First-principles data

cubic diamond (C), V_C–V_C pair, charge +1, spin 1/2, about Cs symmetry, nucleus: C with 3 C at 1.49 to 1.51 Å, 2.64 Å from the atom with the most spin | r2SCAN on HSE06 geometries (remark: may be spin-contaminated; in a test radical the isotropic part was over 25% off the all-electron value) | ¹³C Fermi contact term a: -128 MHz | ¹³C anisotropic hyperfine parameter b (A∥ = a + 2b): -35.7 MHz
hydroxylated wurtzite ZnO(0001), with 5.6 bridging OH per nm², Zr atom (in Cl3Zr; bonded to 3 Cl, and to 2 O of the surface) of the adsorbed product of the step O-H* + ZrCl4 → O-ZrCl3* + HCl, coverage 0.92 per nm² | HSE06 ΔSCF on r2SCAN+rVV10 geometries (remark: not checked against measurements; the slab has an unscreened polarization field; the product may have lower forms; less sure, as electrons probably drifted into a level that the hole pulls down; less sure for a transition metal in a compound) | ΔE_B(Zr 3d5/2) relative to Zr bound to 4 Cl in ZrCl4(g): -4.60 eV
Y-substituted wurtzite Al0.67Sc0.33N (16.7% cation-site substitution), cell relaxed to zero stress, single Al24Sc16Y8N48 SQS, all units switched together via the layered hexagonal phase | HSE06 on r2SCAN+rVV10 geometries (remark: not checked against measurements) | barrier height for polarization switching: 85.6 meV per formula unit
reaction C2H4* → 2 CH2* on Al-terminated θ-CuAl2(001) | rev-vdW-DF2 (remark: the surface itself rearranges) | d_TS(C–C) of the breaking bond: 2.15 Å | imaginary frequency of the transition state (magnitude, rigid slab): 431 cm^-1 | net QTAIM charge on the adsorbate in the transition state: -1.93 e | ΔZPE‡ (forward): -0.09 eV
MgO [Fm-3m], Li_i defect, BTE-RTA, T = 300 K, q = +1, n_def = 1e20 cm⁻³, carrier-phonon scattering not included | HSE06 (partly with r2SCAN force constants) + T-matrix and Boltzmann transport (remark: the same calculation in r2SCAN missed its lab check on dopants that give free carriers; the defect's scattering is probably a little low) | phonon frequency at 50% cumulative lattice thermal conductivity: 5.5 THz | phonon mean free path at 50% cumulative thermal conductivity: 39 nm
amorphous In-Ga oxide (In:Ga = 1:1), O atom (neighbours Ga at 1.82 Å (which has 4 O), In at 2.04 Å (4 O), In at 2.16 Å (5 O)), defect-free, quenched sample 2, rearranged to a lower form, 1 eV broadening, energy scale calibrated to ZnO's measured peak | r2SCAN with a full core hole (remark: not checked against measurements; a learned potential made the glass) | O K-edge absorption cross section at the 1st of 3 peaks: 1.02 Mb | X-ray absorption cross-section σ at the 2nd of 3 O K-edge peaks: 0.88 Mb | σ_abs at the 3rd of 3 O K-edge peaks: 0.39 Mb
Σ7 (41-50) twin boundary in WC-type MoP | RPBE (remark: not checked against measurements) | GB energy: 1.047 J/m²
gaseous GeMe2(OSiMe3), name: dimethyl(trimethylsiloxo)germanium | ωB97M-V//ωB97X-D3(BJ) (remark: not checked against measurements) | adiabatic ionisation potential (AIP): 6.16 eV
Si(001)-2×1 with all other surface sites capped by H, band of the Si-Cl stretch of Cl bonded to Si (mixed with the motion of the slab's own bonds; 2 modes per cell) at the reacting site after the step SiH2Cl2(g) → SiH2Cl* + Cl* (at the two atoms of one dimer (bare Si and bare Si)), 2.4 nm² supercell | PBEsol (remark: the product may have lower forms) | intensity-weighted centroid of the harmonic frequencies: 528 cm^-1
single Sn atom on unsupported 1H-phase MoSe2 monolayer with a pore left by removing one Mo and its full shell of six Se | rev-vdW-DF2 on r2SCAN+rVV10 geometries (remark: the same calculation in r2SCAN+rVV10 missed its lab check; the empty opening is metastable) | adsorption energy at the most stable site, relative to the isolated atom (positive = bound): 6.76 eV | energy relative to an adatom on the pristine sheet at its deepest site: -5.65 eV
*CHNH → *CNH + *H over Mo(110) | optB88-vdW//rev-vdW-DF2 (remark: not checked against measurements) | reaction energy with each species adsorbed separately: -0.03 eV
amorphous oxide with a metal composition of In:Ga:Zn = 2:2:1, Ga atom (bonded to 4 O at 1.82 to 1.89 Å) (the higher in coupling of 2 such), defect-free, melt-quenched sample 4 | r2SCAN (remark: such values missed their lab check; a learned potential made the glass) | ⁷¹Ga C_Q: 24.8 MHz | quadrupolar asymmetry: 0.60
substrate-free ZrO2 film 6 cation layers thick, cut parallel to the (-111) plane of the monoclinic P21/c crystal, bare, doped with 2 N for O and 1 O vacancy per 44 Å² cell, dopants in the outermost cation layer | one-shot HSE06 on r2SCAN+rVV10 orbitals and geometries (remark: not checked against measurements; the k-mesh can miss a band edge) | E_vac − E_VBM at the surface closest to the dopants: 6.48 eV | ionization energy I of the face farther from the dopants: 7.37 eV | depth of the conduction band minimum below the vacuum level of the face near the dopants: 1.65 eV | EA (far face): 2.54 eV | calculated band gap (counting any surface states): 4.83 eV
Al(111) (clean surface), N atom (bonded to 2 C and Hf; one of 2 alike) of intact adsorbed Hf(NMe2)4, areal coverage of 0.91 per square nanometer | RPBE ΔSCF on r2SCAN+rVV10 geometries (remark: not checked against measurements; the hole is probably overscreened in this small cell; a charge-transfer final state, so the main line may lie higher) | ΔBE(N 1s) vs. N bonded to 2 C and Hf in Hf(NMe2)4(g) after adding Φ of the adsorbate-free surface: -0.33 eV
beta-Si3N4, Ir_Si defect, most stable configuration of each charge state | r2SCAN (remark: not checked against measurements) | defect relaxation volume in charge state +1 at E_F = E_VBM: 6.3 Å^3 | defect relaxation volume in charge state +1 at E_F = E_CBM: 8.6 Å^3 | gradient of formation energy against tensile biaxial strain, (001) plane, charge +1, p-type limit (E_F at VBM): -119 meV/% | strain sensitivity of the defect formation energy under [100] uniaxial tensile stress, signed minimum over orientations (q = +1, Fermi level at VBM): -96 meV/% | maximum strain derivative of the defect formation energy over orientations, uniaxial tension along [100], charge state +1, Fermi level at the VBM: 19 meV/%
gas-phase ion-pair formation e⁻ + GeH3(vinyl) → GeH2(vinyl)⁺ + H⁻ + e⁻ | ωB97M-V//ωB97X-D3(BJ) (remark: not checked against measurements) | 0 K thermochemical threshold energy: 9.81 eV